First-principles data

Formula & System & Method & Remark & Result \\
\hline
amorphous SiO2 with 4.1 OH/nm² & HfCl4 adsorbed on a full inhibitor layer of benzotriazole (bound by benzotriazole + OH* → C6H4N3* + H2O; 2.1 per nm²), less one molecule per cell,, slab cell with a surface area of 1.45 nm² & transition-state theory on HSE06-D3(BJ)//r²SCAN+rVV10 & not checked against measurements; one patch of a glass that a learned potential made; the reference layer relaxed to a lower form; the slab has a lower form; with estimated vibrations & Arrhenius parameter E_a of molecular desorption at 250 °C 1.41 eV; log10 of the rate coefficient for molecular desorption in s⁻¹ at 150 °C 0.3; log10 of the rate coefficient for molecular desorption in s⁻¹ at 250 °C 3.5; log10 of the rate coefficient for molecular desorption in s⁻¹ at 350 °C 5.7 \\
amorphous Al2O3 with 7.2 OH per nm² & Mo(CO)6 adsorbed on a full inhibitor layer of benzenethiol (bound by PhSH + OH* → C6H5S* + H2O; 2.7 per nm²), less one molecule per cell,, 1.11 nm² cell & transition-state theory on r²SCAN+rVV10 & not checked against measurements; a better pose may have been missed; one patch of a glass that a learned potential made; the slab has a lower form; with estimated vibrations & Arrhenius parameter E_a of molecular desorption at 250 °C 0.67 eV; log10 of the pre-exponential factor for molecular desorption in s⁻¹ at 250 °C 17.6; log10 of the rate coefficient for molecular desorption in s⁻¹ at 150 °C 9.6; log10 of the rate coefficient for molecular desorption in s⁻¹ at 250 °C 11.2; log10 of the rate coefficient for molecular desorption in s⁻¹ at 350 °C 12.2 \\
amorphous WO3 with 4.1 OH per nm² (a model of tungsten's native oxide) & tricarbonyl(trimethylenemethane)ruthenium adsorbed on a full inhibitor layer of butylphosphonic acid (bound by BuPO3H2 + OH* → PC4H10O3* + H2O; 1.4 per nm²), 1.46 nm² cell & transition-state theory on rev-vdW-DF2//r²SCAN+rVV10 & not checked against measurements; one patch of a glass that a learned potential made; with estimated vibrations & Arrhenius parameter E_a of molecular desorption at 250 °C 0.52 eV; log10 of the rate coefficient for molecular desorption in s⁻¹ at 150 °C 11.4; log10 of the rate coefficient for molecular desorption in s⁻¹ at 250 °C 12.6 \\
bare C54-TiSi2(001) & HfCl4 adsorbed on a full inhibitor layer of acetic acid (bound by AcOH → C2H3O2* + H*; 3.2 per nm²), less one molecule per cell,, 1.57 nm² cell & transition-state theory on r²SCAN+rVV10 & not checked against measurements; the slab has a lower form; with estimated vibrations & Arrhenius parameter E_a of molecular desorption at 250 °C 2.32 eV; log10 of the pre-exponential factor for molecular desorption in s⁻¹ at 250 °C 17.6; log10 of the rate coefficient for molecular desorption in s⁻¹ at 150 °C -10.0; log10 of the rate coefficient for molecular desorption in s⁻¹ at 250 °C -4.7; log10 of the rate coefficient for molecular desorption in s⁻¹ at 350 °C -1.2 \\
bare Ru(0001) & isopropoxodimethylaluminium adsorbed, 1.01 nm² cell & transition-state theory on rev-vdW-DF2//r²SCAN+rVV10 & this method missed its lab check on desorption & Arrhenius parameter E_a of molecular desorption at 250 °C 2.00 eV; log10 of the rate coefficient for molecular desorption in s⁻¹ at 150 °C -3.9; log10 of the rate coefficient for molecular desorption in s⁻¹ at 250 °C 0.7; log10 of the rate coefficient for molecular desorption in s⁻¹ at 350 °C 3.7; log10 of the rate coefficient for molecular desorption in s⁻¹ at 450 °C 5.9 \\
bare TiN(100) surface & TiCl4 adsorbed on a full inhibitor layer of acetic acid (bound by AcOH → C2H3O2* + ½ H2; 5.6 per nm²), slab cell with a surface area of 1.78 nm² & transition-state theory on r²SCAN+rVV10 & not checked against measurements; the adsorbed precursor is ionized, so this holds only at about one per cell; with estimated vibrations & Arrhenius parameter E_a of molecular desorption at 250 °C 0.66 eV; log10 of the pre-exponential factor for molecular desorption in s⁻¹ at 250 °C 16.2; log10 of the rate coefficient for molecular desorption in s⁻¹ at 150 °C 8.2; log10 of the rate coefficient for molecular desorption in s⁻¹ at 250 °C 9.8; log10 of the rate coefficient for molecular desorption in s⁻¹ at 350 °C 10.8 \\
amorphous Ta2O5 with 4.7 OH/nm² & H2O adsorbed on a full inhibitor layer of acetylacetone (enol) (bound by Hacac + OH* → C5H7O2* + H2O; 3.1 per nm²), slab cell with a surface area of 1.27 nm² & transition-state theory on HSE06-D3(BJ)//r²SCAN+rVV10 & r2SCAN+rVV10 missed its lab check on layers' densities and losses; one patch of a glass that a learned potential made; the slab has a lower form & Arrhenius parameter E_a of molecular desorption at 250 °C 0.40 eV; log10 of the rate coefficient for molecular desorption in s⁻¹ at 150 °C 10.5; log10 of the rate coefficient for molecular desorption in s⁻¹ at 250 °C 11.5; log10 of the rate coefficient for molecular desorption in s⁻¹ at 350 °C 12.1; log10 of the rate coefficient for molecular desorption in s⁻¹ at 450 °C 12.5 \\
amorphous HfO2 with 6.7 OH/nm² & bis(cyclopentadienyl)dimethylhafnium adsorbed on a full inhibitor layer of acetylacetone (enol) (bound by Hacac + OH* → C5H7O2* + H2O; 3.3 per nm²), less one molecule per cell,, slab cell with a surface area of 1.19 nm² & transition-state theory on r²SCAN+rVV10 & not checked against measurements; one patch of a glass that a learned potential made; with estimated vibrations & Arrhenius parameter E_a of molecular desorption at 250 °C 0.51 eV; log10 of the pre-exponential factor for molecular desorption in s⁻¹ at 250 °C 17.8; log10 of the rate coefficient for molecular desorption in s⁻¹ at 150 °C 11.7; log10 of the rate coefficient for molecular desorption in s⁻¹ at 250 °C 12.9 \\
bare W(110) slab & methoxo(methyl)bis(methylcyclopentadienyl)hafnium adsorbed on a full inhibitor layer of trimethoxy(propyl)silane (bound by Si(nPr)(OMe)3 → SiC5H13O2* + CH2O* + ½ H2; 2.0 per nm²), less one molecule per cell,, slab cell with a surface area of 1.48 nm² & transition-state theory on r²SCAN+rVV10 & not checked against measurements; the reference layer relaxed to a lower form; with estimated vibrations & Arrhenius parameter E_a of molecular desorption at 250 °C 2.08 eV; log10 of the pre-exponential factor for molecular desorption in s⁻¹ at 250 °C 22.1; log10 of the rate coefficient for molecular desorption in s⁻¹ at 150 °C -2.7; log10 of the rate coefficient for molecular desorption in s⁻¹ at 250 °C 2.0; log10 of the rate coefficient for molecular desorption in s⁻¹ at 350 °C 5.2 \\
bare Cu(111) slab & HfCl4 adsorbed on a full inhibitor layer of trichloro(propyl)silane (bound by Si(nPr)Cl3 → SiC3H7Cl2* + Cl*; 2.0 per nm²), less one molecule per cell,, slab cell with a surface area of 1.48 nm² & transition-state theory on optB88-vdW//r²SCAN+rVV10 & not checked against measurements; with estimated vibrations & Arrhenius parameter E_a of molecular desorption at 250 °C 1.18 eV; log10 of the rate coefficient for molecular desorption in s⁻¹ at 150 °C 2.7; log10 of the rate coefficient for molecular desorption in s⁻¹ at 250 °C 5.4; log10 of the rate coefficient for molecular desorption in s⁻¹ at 350 °C 7.3 \\
a-Si3N4 surface bearing 4.3 NH2 groups and 4.3 NH groups per nm² & tricarbonyl(1,3-cyclohexadiene)ruthenium adsorbed on a full inhibitor layer of butanal (bound by butanal → C4H8O*; 0.9 per nm²), slab cell with a surface area of 1.16 nm² & transition-state theory on r²SCAN+rVV10 & not checked against measurements; one patch of a glass that a learned potential made; the slab has a lower form; with estimated vibrations & Arrhenius parameter E_a of molecular desorption at 250 °C 0.70 eV; log10 of the pre-exponential factor for molecular desorption in s⁻¹ at 250 °C 18.1; log10 of the rate coefficient for molecular desorption in s⁻¹ at 150 °C 9.7; log10 of the rate coefficient for molecular desorption in s⁻¹ at 250 °C 11.3; log10 of the rate coefficient for molecular desorption in s⁻¹ at 350 °C 12.4 \\
Si(100)-2×1 fully covered by H–Si–Si–OH dimers with the same orientation along the row & bis(ethylcyclopentadienyl)ruthenium adsorbed on a full inhibitor layer of (dimethylamino)trimethylsilane (bound by SiMe3(NMe2) + H* → SiC3H9* + C2H7N; 3.4 per nm²), less one molecule per cell,, slab cell with a surface area of 1.18 nm² & transition-state theory on rev-vdW-DF2//r²SCAN+rVV10 & not checked against measurements; with estimated vibrations & Arrhenius parameter E_a of molecular desorption at 250 °C 0.77 eV; log10 of the rate coefficient for molecular desorption in s⁻¹ at 150 °C 9.1; log10 of the rate coefficient for molecular desorption in s⁻¹ at 250 °C 10.9; log10 of the rate coefficient for molecular desorption in s⁻¹ at 350 °C 12.0 \\
amorphous TiO2 with 4.1 OH/nm² & MoO2Cl2 adsorbed on a full inhibitor layer of butanethiol (bound by BuSH + OH* → C4H9S* + H2O; 2.7 per nm²), less one molecule per cell,, slab cell with a surface area of 1.46 nm² & transition-state theory on ωB97M-V//r²SCAN+rVV10 & not checked against measurements; one patch of a glass that a learned potential made; with estimated vibrations & Arrhenius parameter E_a of molecular desorption at 400 °C 1.50 eV; log10 of the rate coefficient for molecular desorption in s⁻¹ at 250 °C 3.4; log10 of the rate coefficient for molecular desorption in s⁻¹ at 400 °C 6.7; log10 of the rate coefficient for molecular desorption in s⁻¹ at 550 °C 8.7 \\
Cu2O(100) with 5.6 bridging OH per nm² (a model of copper's native oxide) & isopropoxodimethylaluminium adsorbed, 1.43 nm² cell & transition-state theory on rev-vdW-DF2//r²SCAN+rVV10 & not checked against measurements; includes a rearrangement of the surface & Arrhenius parameter E_a of molecular desorption at 250 °C 1.39 eV; log10 of the rate coefficient for molecular desorption in s⁻¹ at 150 °C 3.4; log10 of the rate coefficient for molecular desorption in s⁻¹ at 250 °C 6.6; log10 of the rate coefficient for molecular desorption in s⁻¹ at 350 °C 8.7; log10 of the rate coefficient for molecular desorption in s⁻¹ at 450 °C 10.2 \\
bare Mo(110) & Mo(CO)6 adsorbed on a full inhibitor layer of CF3COOH (bound by CF3COOH → C2OF3* + O* + ½ H2; 3.9 per nm²), 1.54 nm² cell & transition-state theory on r²SCAN+rVV10 & not checked against measurements; with estimated vibrations & Arrhenius parameter E_a of molecular desorption at 250 °C 0.53 eV; log10 of the pre-exponential factor for molecular desorption in s⁻¹ at 250 °C 16.4; log10 of the rate coefficient for molecular desorption in s⁻¹ at 150 °C 10.0; log10 of the rate coefficient for molecular desorption in s⁻¹ at 250 °C 11.3; log10 of the rate coefficient for molecular desorption in s⁻¹ at 350 °C 12.1 \\